Simulation summary

compound	case	functional	remark	log10(reaction probability per collision from the gas) at 300 °C, site blocking by the layer ignored
reaction Rh(EtCp)(cod)* → Rh(cyclo[CH2CH2CHCHCH2CHCHCH])(EtCp)* + H* on Rh(111) precovered with 7.6 O per nm²	1.57 nm² cell, cod: 1,5-cyclooctadiene	harmonic transition-state theory on optB88-vdW//rev-vdW-DF2	the same calculation in rev-vdW-DF2 missed its lab check on clean surfaces' barriers; the layer has a lower arrangement that the search missed; the layer rearranges into a higher form than its reference, and a lower one may exist; the search may have missed a lower arrangement of the layer; any barrier to entering the layer is left out; may be too fast, as any rise to the separated fragments isn't counted	-0.1
reaction Ru(acac)2(CO)2* → Ru(CH3C(O)CHC(CH2)O)(acac)(CO)2* + H* on Ru(10-15) precovered with 1.2 acac per nm²	1.69 nm² cell, acac: acetylacetonate	harmonic transition-state theory on rev-vdW-DF2	this method missed its lab check on clean surfaces' barriers; any barrier to entering the layer is left out; may be too fast, as any rise to the separated fragments isn't counted	0.0